First-principles data

crystal  space group  method  enthalpy of formation [eV per atom]
Mg2Ge2As3P  #5  SevenNet-0 (machine-learned potential)  -0.3